a-InGaZnO₄ (low density, 4.75 g/cc), Ga atom (bonded to 4 O at 1.83 to 1.88 Å), undefected host, quenched structure no. 1 by LAK on r²SCAN geometries (remark: such values missed their lab check; a learned potential made the glass) → ⁷¹Ga NMR quadrupolar coupling parameter C_Q -13.4 MHz